crystal	case	theory	remark	log10 of the reverse rate constant in s⁻¹ at 250 °C	log10 γ (γ = reaction probability per collision) at 250 °C
Si(100)-2×1 fully covered by H–Si–Si–NH$_2$ dimers with the same orientation along the row	reaction N-H* + Hf(MeCp)2Me(OMe) → N-Hf(MeCp)2(OMe)* + CH4 (Hf(MeCp)2Me(OMe) = methoxo(methyl)bis(methylcyclopentadienyl)hafnium), cell footprint 1.18 nm², gas pressure set to 10 Pa	transition-state theory on r2SCAN+rVV10	this method missed its lab check on sticking probabilities	-7.7	-10.8